First-principles data

MgSn2O3, free-standing 2D crystal, uniaxial strain of +4% parallel to the shortest primitive vector, no Poisson relaxation by LDA → avg. NN distance rNN 2.053 Å, geometric thickness (center to center of the outermost atoms) 2.323 Å, shortest O–neighbor distance in the first coordination shell 1.972 Å, longest center-to-vertex distance in the O coordination polyhedron 2.257 Å
wolframite-type nickel(II) tungstate, uniaxially strained by +2.4% along [100], zero transverse strain by PBE → avg. NN distance rNN 1.904 Å, shortest Ni–neighbor distance in the first coordination shell 2.067 Å, longest center-to-vertex distance in the Ni coordination polyhedron 2.100 Å